Task: estimate the rev-vdW-DF2 result for VHfSe2S2 in P3m1.
Answer: crystal density 5.936 g/cm3, average nearest-neighbor distance 2.499 Å, a-axis lattice constant 3.518 Å, cell parameter along the c axis 11.79 Å and average Hf-site bond length (6 nearest neighbors) 2.578 Å

Task: estimate the DFT-PBEsol result for Mg₂Cd₄S₃Te₃ in P3m1, No. 156.
Answer: crystal density 4.722 g/cm3, average nearest-neighbor distance 2.592 Å, a-axis lattice constant 4.322 Å, cell parameter along the c axis 21.25 Å and average Cd-site bond length (4 nearest neighbors) 2.683 Å